{"compound": "GeTe", "space_group": "P6_3mc, No. 186", "method": "HSE06+D3", "heat of formation [eV per atom]": 0.10, "lab value": "GeTe (R3m): formation enthalpy -32.64 kJ/mol (298 K)"}